## rhombohedral Sc₂Rh₃In₂ in R3̄m
r²SCAN results
volume: 18.2 Å³/atom